DFT-r2SCAN gives an Os atom occupying a Fe lattice site (Os(Fe)) in SrRuFeO6 (P312) (1 out of 6) a calculated gap between filled and empty levels of 0.000 eV.
DFT-PBEsol gives neutral Sr on the Rh site (Sr(Rh)) (site 3 of 3) in Sr2Rh4NiSb3 (P-4m2) (30 atoms per supercell) a density of states within about 0.4 eV of the Fermi level of 0.720 states/eV per atom and a largest spin moment on one atom of 0.000 μB.
DFT-HSE06 predicts that a (10-10) slab of MnCu4In (P63mc) (12.7 Å thick film) has a work function of 4.35 eV.
N12 predicts that CaAg3In (I4mm) has a calculated band gap of 0.00 eV.
TM gives FeCo3N4 (P-43m) a density of states within about 0.4 eV of the Fermi level of 0.681 states/eV per atom.
DFT-HSE06 predicts that a thin film exposing the (101) face of Nb2Cu (approximately 8 Å thick, with Ag on the outermost Cu sites) has a calculated band gap of 0.00 eV.
DFT-PBEsol predicts that a (10-11) slab of La2PtAl6Si4 (R-3m) (3.6 Å thick film) (remark: doubtful) has a density of states within about 0.2 eV of the Fermi level of 0.601 states/eV per atom.
DFT-PBEsol gives a neutral Ta vacancy in HfTaB4 (P6/mmm) (54-atom cell, from the pure elements) a defect formation energy of 1.84 eV.
HISS gives a free-standing 2D crystal of Ta2W2MoS10 an electron affinity of 5.69 eV.
DFT-PBEsol gives In5P3Sb2 (C2) an energy of formation of -0.13 eV per atom.
DFT-PBEsol gives a Rh atom occupying a Ru lattice site (Rh(Ru)) in rutile-type RuO2 (1 out of 8) a density of states within about 0.4 eV of the Fermi level of 0.607 states/eV per atom.
r²SCAN-L gives KRbCa2As2 (P4mm) a median energy of the optical transitions of 3.888 eV.